DFT results

The (11-20) surface of TiCu2Al4 (R3m) (5.6 Å film) was studied in SG4, where its calculated energy gap equals 0.00 eV.
Within HSE06+D3, a 2D slab of ScSe2 (P-1, #2) (layer number N = 1) is found to have a calculated energy gap of 2.65 eV.